{"formula": "CaSrSn2O6", "sg": "P4/mmm", "xc": "DFT (PBE)", "remark": "doubtful", "hole mass (harmonic mean over directions) [m_e]": 1.038}
{"formula": "tetragonal PbTiO3", "sg": "P4mm", "xc": "revTPSS", "hole mass (harmonic mean over directions) [m_e]": 0.463}
{"formula": "SbI₃", "sg": "P6₃", "case": "-2.4% strain applied along the [112̄0] axis", "xc": "GLLB-SC", "hole mass (harmonic mean over directions) [m_e]": 2.445}
{"formula": "SnSSe", "case": "freestanding sheet, both in-plane lattice constants changed by +1.5%", "xc": "PBE+D3", "remark": "doubtful", "hole mass (harmonic mean over directions) [m_e]": 0.571}
{"formula": "ordered AlSb₀.₅As₀.₅", "sg": "P4̄m2", "xc": "r²SCAN+D3(BJ)-ATM", "hole mass (harmonic mean over directions) [m_e]": 0.213}
{"formula": "TiGeO₄", "sg": "P4̄2₁m", "case": "at the lattice parameters of SnGeO₄", "xc": "AM05", "hole mass (harmonic mean over directions) [m_e]": 1.764}
{"formula": "pyrochlore In₂Ge₂O₇", "xc": "DFT (PBEsol)", "hole mass (harmonic mean over directions) [m_e]": 1.832}
{"formula": "TiO₂", "sg": "Fd3̄m", "case": "at 1.5 GPa", "measured": "TiO2 (anatase, I41/amd) at ambient pressure: hole mass = 0.8 m_e (298 K)", "xc": "revPBE", "remark": "doubtful", "hole mass (harmonic mean over directions) [m_e]": 1.249}
{"formula": "AgTaO₃", "sg": "R3̄c", "case": "-1.5% strain applied along the [0001] axis", "xc": "DFT (PBEsol)", "hole mass (harmonic mean over directions) [m_e]": 1.874, "energy relative to the unstrained cell [meV/atom]": 1.408, "uniaxial stress, positive in tension [GPa]": -2.348}
{"formula": "ordered In₀.₅Ga₀.₅S", "case": "freestanding sheet", "xc": "optB86b-vdW", "hole mass (harmonic mean over directions) [m_e]": 3.925}
{"formula": "HfZr3O8", "sg": "Pmm2", "case": "+2% biaxial strain in the (001) plane", "xc": "DFT (PBE)", "remark": "doubtful", "hole mass (harmonic mean over directions) [m_e]": 1.423}
{"formula": "CaPbTi₂O₆", "sg": "P4mm", "case": "+2.4% strain applied along the [110] axis", "xc": "GLLB-SC", "remark": "doubtful", "hole mass (harmonic mean over directions) [m_e]": 0.985}
{"formula": "ordered Mg₀.₁₂₅Zn₀.₈₇₅O", "sg": "Pm", "xc": "DFT (PBE)", "hole mass (harmonic mean over directions) [m_e]": 0.554}
{"formula": "Ga3B2N5", "sg": "I-4m2", "case": "+3% shear strain between [001] and [110]", "xc": "DFT-LDA", "hole mass (harmonic mean over directions) [m_e]": 0.517}
{"formula": "KLiTa₂Se₆", "sg": "R3", "xc": "DFT (PBE)", "hole mass (harmonic mean over directions) [m_e]": 0.994}
{"formula": "ordered Hf₀.₇₅Ti₀.₂₅O₂", "sg": "P4/mmm", "case": "at 20 GPa", "xc": "optB86b-vdW+U", "remark": "doubtful", "hole mass (harmonic mean over directions) [m_e]": 0.688}